{"formula": "CH₃C(CH₃)N/Mo(110)", "xc": "rev-vdW-DF2", "d_min(C–Mo), adsorbate C to surface Mo [Å]": 2.30, "d_min(N–Mo), adsorbate N to surface Mo [Å]": 2.06, "C–C bond length in the adsorbate [Å]": 1.51, "C–N bond distance in the adsorbate [Å]": 1.39}
{"formula": "CH₂NH₂(ads) on β-Mo₂N(001) (Mo/N-term.)", "xc": "rev-vdW-DF2", "remark": "the program warned about an electronic state", "d_min(C–Mo), adsorbate C to surface Mo [Å]": 2.23, "d_min(N–Mo), adsorbate N to surface Mo [Å]": 2.24, "C–H bond distance in the adsorbate [Å]": 1.10, "C–N bond distance in the adsorbate [Å]": 1.51, "N–H bond distance in the adsorbate [Å]": 1.02}